Simulation summary

We ran PBEsol on HSE06 bands + SOC on AlBN2 in Pm (+1.5% biaxial strain in the (100) plane) (remark: doubtful) and found that its electron drift mobility at 300 K, perpendicular to the strain plane is 84.86 cm² V⁻¹ s⁻¹.